interstitial oxygen near the Si(001)/SiO$_{2}$ interface (model 3), 2.4 Å into the amorphous SiO2 from interface 1, bonded to 2 Si at charge 0, bonded to 2 Si at charge -2
functional: TASK
remark: one site in one model; one charge is only metastable; the defect moves or rebonds away from this site; its depth differs with its charge; the same calculation in HSE06 missed its lab check
trap energy E$_{T}$ − E$_{V}$ for the 0/-1 transition, referenced to the Si valence band: -0.04 eV